Calculated properties

monoclinic ordered Ga$_{0.2}$Al$_{0.8}$P$_{0.4}$Sb$_{0.1}$As$_{0.5}$ (C2, #5) by r2SCAN -> formation energy -0.57 eV/atom
cubic La$_3$Sb (Pm$\bar{3}$m, #221) by r2SCAN -> formation energy -0.73 eV/atom
monoclinic FeCo$_6$Ga$_3$ (P2$_1$/m, #11) by r2SCAN -> formation energy -0.17 eV/atom
Rh5Co (P-3m1) by AM05 (remark: doubtful: it includes the strain energy of another functional's geometry) -> formation energy 0.04 eV/atom
tetragonal Hf$_2$VC$_3$ (I4/mmm, #139) by HSE06 (remark: doubtful: it includes the strain energy of another functional's geometry) -> formation energy -0.72 eV/atom
Sc5Co4Cu (P4/mmm) by SevenNet-l3i5 (machine-learned potential) -> formation energy -0.39 eV/atom
FeB-type zirconium monosilicide by r2SCAN+SOC -> formation energy -0.99 eV/atom; vs measured: formation enthalpy -37 kcal/mol (FeB type, 298 K)
rhombohedral CsClF$_6$ (R$\bar{3}$, #148) by SevenNet-l3i5 (machine-learned potential) -> formation energy -1.28 eV/atom